Calculated properties

When KLiS (P63/mmc) is calculated with r2SCAN meta-GGA, the average volume per atom is 22.7 Å³/atom. When SeTe3Zn4 (Amm2, orthorhombic) is calculated with r2SCAN+D3(BJ)-ATM, the average volume per atom is 28.1 Å³/atom. When BiF2SbSr2Zn2 (P4mm, tetragonal) is calculated with PET-MAD-S 1.6 (machine-learned potential), the average volume per atom is 22.3 Å³/atom. When LaFe2C2 (I4/mmm) (+1.5% biaxial strain in the (001) plane) is calculated with MS1, the average volume per atom is 12.4 Å³/atom. We ran r2SCAN meta-GGA on AgGe2PdSr (F222, orthorhombic) and found that its average volume per atom is 20.6 Å³/atom. We ran DFT (PBEsol) on AsCV2 MAX phase and found that its average volume per atom is 11.5 Å³/atom. When BaSe4TiZn (P4/nbm, tetragonal) is calculated with SevenNet-0 (machine-learned potential), the average volume per atom is 30.2 Å³/atom. When GePdPtSi (Pmc2_1, orthorhombic) is calculated with MACE-MPA-0 (machine-learned potential), the average volume per atom is 15.8 Å³/atom. When AlCuGa (I4mm, tetragonal) is calculated with MACE-MPA-0 (machine-learned potential), the average volume per atom is 15.0 Å³/atom. We ran HSE12 on LaRuCo2 (C2/m) (remark: doubtful) and found that its average volume per atom is 19.8 Å³/atom. We ran DFT (PBEsol) on AuCu2La3Mg3Zn3 (Imm2, orthorhombic) and found that its average volume per atom is 20.8 Å³/atom. We ran MS-PBEl on NbRe2Ta3 (P4/mmm, tetragonal) and found that its average volume per atom is 16.5 Å³/atom.